Simulation summary

According to HSE06 fit to orders, Monte Carlo, NiPtF6 (R-3) has a Curie temperature T_C from exchange parameters fitted to HSE06 energies of magnetic configurations of 7 K. When it is measured, the Curie temperature is 8 K.